With r²SCAN, we obtain for FeCo5Ga4 (space group R-3m, rhombohedral) a calculated density of 9.01 g/cm^3, a signed distance to the hull of all other phases (positive above) of 13 meV per atom, a cohesive energy of 4.17 eV per atom and an electronic density of states at the Fermi level N(EF) of 0.29 per eV per atom. With r²SCAN, we obtain for ordered W0.75Mo0.25 (space group Fm-3m, cubic) a volume of 15.8 Å³ per atom. Calculations on ordered In0.5Al0.5Sb (space group P-4m2, tetragonal) with Boltzmann equation in the hybrid HSE06 yield a κC/(κP + κC) at 300 K (phonon BTE, HSE06) of 0.15 %, a κL anisotropy (max/min) at 300 K from the HSE06 phonon BTE of 1.28, a lattice thermal conductivity along the least conductive direction at 300 K (BTE, HSE06) of 15.25 W/m·K, a mean frequency-normalised phonon linewidth at 300 K from HSE06 Boltzmann transport of 0.49 %, a mean phonon thermal conductivity at 300 K from Boltzmann transport with the HSE06 hybrid functional of 18.14 W/m·K and an orientation-averaged phonon thermal conductivity at 300 K for a crystallite size of 20 nm, calculated with the HSE06 hybrid functional of 2.98 W/m·K. With Boltzmann equation in the hybrid HSE06, we obtain for Mg4Sb2O9 (space group P-3c1, trigonal) a κC/(κP + κC) at 300 K (phonon BTE, HSE06) of 4.88 %, a κL anisotropy (max/min) at 300 K from the HSE06 phonon BTE of 1.06, a lattice thermal conductivity along the least conductive direction at 300 K (BTE, HSE06) of 9.76 W/m·K, a HSE06 average phonon linewidth-to-frequency ratio at 300 K of 1.2 % and a κl,avg (HSE06, T = 300 K) of 9.95 W/m·K. Calculations on Cu2ZnGeTe2S2 (space group C2, monoclinic) (temperature: 300, carriers: electrons, doping: 19) with r²SCAN yield an n-type power factor anisotropy at 300 K (AMSET, best-axis peak over worst-axis value at the same doping) of 1.2, a ZT at optimal n-type doping (T = 300 K, assumed κL) of 0.23, an electron deformation potential of 5.4 eV, an electronic relative permittivity εel provided to AMSET of 11.8 and an AMSET input static dielectric constant ε0 of 14.3. Calculations on MnSbO4 (space group P21/c) with r²SCAN yield a bulk elastic modulus of 209 GPa. Calculations on NaInCl4 (space group C2/m, monoclinic) with HSE yield a calculated lowest direct bandgap of 4.61 eV and a calculated SOC-corrected band gap of 4.53 eV. Calculations on Mg(BF4)F (space group C2/c, monoclinic) with r²SCAN yield an optical dielectric constant calculated with r2SCAN of 1.81. With r²SCAN, we obtain for LaRu2Al2B (space group P4/mmm, tetragonal) a magnetization M of 0.00 μB per atom. With HSE, we obtain for ordered ZnGe0.5Si0.5N2 (space group P2_1, monoclinic) a calculated bandgap energy of 4.18 eV. Calculations on GaSn2Bi (space group Fm-3m, cubic) with r2SCAN+rVV10 yield a calculated density of 8.17 g/cm^3, a signed distance to the hull of all other phases (positive above) of 244 meV per atom, a cohesive energy of 2.88 eV per atom and an electronic density of states at the Fermi level N(EF) of 0.63 per eV per atom. With Boltzmann equation in r2SCAN+U, we obtain for rutile CoF2 (remark: without scattering by spins) a r2SCAN+U Boltzmann-transport phonon thermal conductivity anisotropy factor (highest/lowest direction) at T = 300 K of 1.65, a r2SCAN+U BTE phonon thermal conductivity κph in the direction of poorest heat conduction at 300 K of 8.56 W/m·K and a r2SCAN+U direction-averaged lattice thermal conductivity κL at 300 K of 10.42 W/m·K.